We ran r²SCAN on neutral La on the Ag site in LaAgIn5 (P4/mmm, #123) (cell size N_atoms = 28) and found that its average DOS within approximately ±0.4 eV of the Fermi level is 0.479 states/eV per atom. We ran HSE on In2HgTe2 (P-1, #2) and found that its average DOS within approximately ±0.4 eV of the Fermi level is 0.310 states/eV per atom. We ran GGA-PBEsol on neutral Au on the Bi site in MgAu5Bi (P4/mmm, #123) (cell size N_atoms = 28) and found that its average DOS within approximately ±0.4 eV of the Fermi level is 0.353 states/eV per atom. When a N-for-S substitution (next to 1 Mg and 3 Ti) in Mg2ScTi3S8 (R-3m, #166) (site fraction 1/16) is calculated with r²SCAN (remark: doubtful: the average over energy may be far from the value at the Fermi level itself, and can even change the other way), the average DOS within approximately ±0.4 eV of the Fermi level is 0.596 states/eV per atom. We ran SG4 on a neutral Ru vacancy (site 2 of 3) in Ta2Ru5Al3 (P-1) (30-atom cell) and found that its average DOS within approximately ±0.4 eV of the Fermi level is 0.452 states/eV per atom. When a Sb-for-Te substitution (site 3 of 3) in Ag2AlTe3 (Cc, #9) (site fraction 1/18) is calculated with GGA-PBEsol (remark: doubtful: the cells may differ in a second way, such as a distortion that only some of them made, so their differences needn't come from the stated change), the average DOS within approximately ±0.4 eV of the Fermi level is 0.296 states/eV per atom. We ran GGA-PBEsol on a Ti-for-Zr substitution (14-fold site) in Zr3Pt5 (P4/mmm, #123) (site fraction 1/12) and found that its average DOS within approximately ±0.4 eV of the Fermi level is 0.481 states/eV per atom. When the neutral O interstitial in CrRu2Zn (P4/mmm, #123) (cell size N_atoms = 32) is calculated with HSE, the average DOS within approximately ±0.4 eV of the Fermi level is 0.380 states/eV per atom. We ran HSE on the neutral O interstitial in Sc2ZrGa9 (P4/mmm, #123) (cell size N_atoms = 24) and found that its average DOS within approximately ±0.4 eV of the Fermi level is 0.319 states/eV per atom. We ran r²SCAN on CrRu2Co (P4/mmm, #123) (remark: doubtful) and found that its average DOS within approximately ±0.4 eV of the Fermi level is 0.985 states/eV per atom, its spin polarization near the Fermi level is -16.54 % and its maximum site-projected spin moment is 2.680 μ_B. When P substituting for As in Ta4InC2As (P-6m2) (1 in 4) is calculated with r2SCAN+SOC, the average DOS within approximately ±0.4 eV of the Fermi level is 0.359 states/eV per atom. When a B-for-C substitution (site 1 of 2) in ZrTi5C6 (C2/m, #12) (site fraction 1/18) is calculated with HISS, the average DOS within approximately ±0.4 eV of the Fermi level is 0.114 states/eV per atom. When the neutral N interstitial in Rh2NiAl (P4/mmm, #123) (cell size N_atoms = 32) is calculated with AM05, the average DOS within approximately ±0.4 eV of the Fermi level is 0.944 states/eV per atom. When a Sb-for-Te substitution (site 1 of 4) in ordered Hf0.5Ti0.5SeTe (P3m1, #156) (site fraction 1/12) is calculated with optB88-vdW, the average DOS within approximately ±0.4 eV of the Fermi level is 0.428 states/eV per atom. When a Zr-for-Mg substitution (4-fold site) in Mg2Mo3O8 (P6_3mc, #186) (site fraction 1/4) is calculated with GGA-PBEsol (remark: doubtful: this method may have relaxed the cell to another structure than the given one), the average DOS within approximately ±0.4 eV of the Fermi level is 0.205 states/eV per atom. When a Cd-for-In substitution (site 3 of 3) in In3N2P (Cmc2_1, #36) (site fraction 1/12) is calculated with DFT-LDA, the average DOS within approximately ±0.4 eV of the Fermi level is 0.126 states/eV per atom.